Formula & Symmetry & Case & Functional & Workfunction [eV] \\
\hline
Rh$_{2}$Y$_{2}$Zn & C2/c & (0 1 0) surface plane, 10.6 Å thick film & WC & 2.80 \\